r2SCAN+rVV10//rev-vdW-DF2 predicts that the reaction SiC* → C* + Si* on Si-terminated tetragonal WSi2(112) (remark: not checked against measurements; the surface itself rearranges) has a reaction energy (each species adsorbed separately) of 0.79 eV.
optB88-vdW//rev-vdW-DF2 predicts that the reaction MoH* + H* → Mo* + H2* on Si-terminated hexagonal MoSi2(10-11) (remark: this method puts whole depositions too far uphill) has a reaction energy (each species adsorbed separately) of 0.54 eV.
rev-vdW-DF2//r2SCAN+rVV10 gives the reaction Mo(CO)5* + H2 → MoH(CO)5* + H* (with that H on an atom that held the fragment) on TiN(111), with a full layer of O in the places of the next N, and H on one O in three, carrying the product of Mo(CO)6 → Mo(CO)5* + CO (0.93 nm² cell) (remark: not checked against measurements; other bonds change too; the precursor's own reaction is doubtful) a reaction energy (from the separated reactants to the adsorbed products) of 0.49 eV.
RPBE//rev-vdW-DF2 gives TiHBr3(a) + H(a) → TiBr3(a) + H2(a) on Al3Ti(110) (Al-terminated) (remark: this method puts whole depositions too far uphill; the program warned about an electronic state) a reaction energy (each species adsorbed separately) of 0.33 eV.
r2SCAN+rVV10//rev-vdW-DF2 gives the reaction Ru(CH3C(O)CHC(CH2)O)(acac)(CO)2* → Ru(acac)(CO)2* + CH3C(O)CHC(CH2)O* on Ru(0001) precovered with 15.7 Si per nm² (1.59 nm² cell, acac: acetylacetonate) (remark: this method puts whole depositions too far uphill; an adsorbed state may be short-lived; the search may have missed a lower arrangement of the layer) a reaction energy (each species adsorbed separately) of -2.23 eV.
rev-vdW-DF2 predicts that the conversion of adsorbed CH2CHCH2 and adsorbed oxygen into adsorbed CH2CCH2 and adsorbed OH on Cu(111) (remark: not checked against measurements) has a reaction energy (each species adsorbed separately) of 0.37 eV.
optB88-vdW//rev-vdW-DF2 gives the reaction Al(dmap)(CH3)* → Al(CH3)* + dmap* on Ni(111) (dmap: 1-dimethylamino-2-propoxide) (remark: this method puts whole depositions too far uphill) a reaction energy (each species adsorbed separately) of 0.40 eV.
rev-vdW-DF2//r2SCAN+rVV10 gives the reaction O-SiH2(NEt2)* + OH → O-SiH(NEt2)* + H2O (hydrogen abstraction by a radical; following O-H* + SiH2(NEt2)2 → O-SiH2(NEt2)* + HNEt2; the grafted Si is bonded to one O of the surface) on OH-terminated α-cristobalite SiO2(101) with 4.9 OH nm⁻² as single silanols (1.63 nm² supercell) (remark: not checked against measurements) a reaction energy (from the separated reactants to the separated products) of -1.40 eV, a reaction energy (from the separated reactants to the adsorbed products, before desorption) of -1.97 eV and a desorption energy of the gaseous product of 0.57 eV.
RPBE//rev-vdW-DF2 gives CH2CH(O)CH2NC(ads) → CH2CHCH2NC(ads) + O(ads) on Ni-terminated δ-Ni2Si(100) (axes b < a < c) (remark: not checked against measurements) a reaction energy (each species adsorbed separately) of -0.77 eV.
HSE06-D3(BJ)//r2SCAN+rVV10 predicts that the reaction N-H* + Ru(tmm)(CO)3 → N-Ru(CO)3(tmm·H)* (Ru(tmm)(CO)3 = tricarbonyl(trimethylenemethane)ruthenium) at a full inhibitor layer of butanal (bound by butanal → C4H8O*; 0.9 per nm²) on amorphous Si3N4 with 4.3 NH2 and 4.3 NH per nm² (1.16 nm² cell) (remark: not checked against measurements; its edge-sharing tetrahedra may be unusually reactive; one patch of a glass that a learned potential made; the slab has a lower form) has a reaction energy (from the separated reactants to the adsorbed products) of -0.38 eV.
optB88-vdW//rev-vdW-DF2 predicts that CH3C(CH)OH(a) → CH2C(CH)OH(a) + H(a) on the Pt(111) facet (remark: not checked against measurements) has a reaction energy (each species adsorbed separately) of 0.10 eV.
r2SCAN+rVV10//rev-vdW-DF2 predicts that AlH(CH3)* → Al(CH3)* + H* on Al/Ni-terminated NiAl(110) (remark: this method puts whole depositions too far uphill) has a reaction energy (each species adsorbed separately) of -0.17 eV.
optB88-vdW//rev-vdW-DF2 predicts that breakdown of CCC already adsorbed on Al-terminated RuAl(100) into C2* and adsorbed C (remark: not checked against measurements) has a reaction energy (each species adsorbed separately) of 0.09 eV.
RPBE//rev-vdW-DF2 gives the surface reaction O2(ads) → 2 O(ads) on Ir(111) with 1.9 preadsorbed EtCp ligands per nm² (surface cell area 1.61 nm²) (remark: not checked against measurements) a reaction energy (each species adsorbed separately) of -1.74 eV.
r2SCAN+rVV10//rev-vdW-DF2 gives decomposition of surface-bound SiN to N* and Si* on Si-terminated NbSi2 (10-12) (remark: not checked against measurements; the surface itself rearranges) a reaction energy (each species adsorbed separately) of 0.43 eV.
RPBE//rev-vdW-DF2 gives c-[CH(O)CHCHCHCH]* + O* → c-[CCHCH(O)CHCH]* + OH* on W(110) (remark: not checked against measurements) a reaction energy (each species adsorbed separately) of 1.12 eV.
r2SCAN+rVV10//rev-vdW-DF2 predicts that the conversion of adsorbed CHCHCHCHCO and adsorbed oxygen into adsorbed CCHCHCHCO and adsorbed OH on Rh(111) (remark: not checked against measurements; the slab's lower magnetic state isn't used) has a reaction energy (each species adsorbed separately) of 0.19 eV.
optB88-vdW//rev-vdW-DF2 gives the reaction Ta((CH3)3CN)(NH3)* → Ta((CH3)3CN)(NH2)* + H* on N-terminated ε-TaN(10-11) (remark: this method puts whole depositions too far uphill) a reaction energy (each species adsorbed separately) of -1.78 eV.
r2SCAN+rVV10 gives the etch step (*Ge)SiCl3 → *GeCl + SiCl2(g) (SiCl2 leaving; once the site has reacted with 2 HCl) on Si0.5Ge0.5(100)-(2×1), with one Cl on each dimer atom (at the Si that starts bonded to Cl at 2.03, Cl at 2.03, Cl at 2.04 and Ge at 2.43 Å, whose 2.03 Å bond breaks, whose 2.43 Å bond breaks, 1.22 nm² cell) (remark: this method missed its lab check on desorption; includes the strain of a crowded layer; may include the relief of strain in an etched pit; one random arrangement of the alloy) a reaction energy (to the separated products) of 1.90 eV and a desorption energy of the gaseous product of 0.41 eV.
optB88-vdW//rev-vdW-DF2 gives the reaction Ti(C2H5)F3* → TiF3* + C2H5* on Al-terminated γ-TiAl(110) (remark: this method puts whole depositions too far uphill) a reaction energy (each species adsorbed separately) of 0.63 eV.
HSE06-D3(BJ)//r2SCAN+rVV10 with a ωB97M-V cluster correction predicts that the reaction O-H* + Hf(NEtMe)4 → O-Hf(NEtMe)3* + HNEtMe (first ligand exchange) on Ge(100)-(2×1) with one OH and one H per dimer, all OH on the same side of the dimer row (1.28 nm² surface cell) (remark: not checked against measurements) has a reaction energy (from the separated reactants to the separated products) of -1.73 eV, a reaction energy (from the separated reactants to the adsorbed products, before desorption) of -2.48 eV and a desorption energy of the gaseous product of 0.75 eV.
RPBE//r2SCAN+rVV10 gives the ligand transfer O* + SO2Cl2 → O-SO2Cl* + Cl*, which hands Cl to a top Hf atom (originally bonded to 6 O) on clean m-HfO2(-111) (1.31 nm² surface cell) (remark: not checked against measurements; the ligand ends on another atom) a reaction energy (from the separated reactants to the product) of -0.80 eV and a reaction energy (from the separated reactants to the product, at the best site found) of -1.35 eV.
rev-vdW-DF2 gives the reaction Ti(N(CH3)2)3(Cp)* + H* → Ti(N(CH3)2)3* + CpH* on Si-terminated C54-TiSi2(111) (remark: this method puts whole depositions too far uphill) a reaction energy (each species adsorbed separately) of -0.08 eV.
RPBE//rev-vdW-DF2 gives SiF2CH3(a) → SiFCH3(a) + F(a) on the Si-terminated (111) face of CoSi2 (remark: not checked against measurements) a reaction energy (each species adsorbed separately) of 0.30 eV.